Computed values

With HSE06 on r2SCAN geometries, we obtain for an O atom (bonded to 2 In, 1 Ga and 1 Zn; to 2 In and 1 Ga without the defect; 3.73 Å from the defect) at an O vacancy holding one H (charge +1; as H on metal; the missing O was bonded to 1 In and 2 Zn; nearest metals Zn at 1.8 Å, In at 2.2 Å, Zn at 2.3 Å, In at 2.8 Å and Ga at 3.1 Å) in non-crystalline InGaZnO4 formed by cooling at 270 kelvin per picosecond (remark: such values missed their lab check; a learned potential made the glass; includes a lasting rearrangement of the glass) a quadrupole coupling C_Q of ¹⁷O of 5.41 MHz.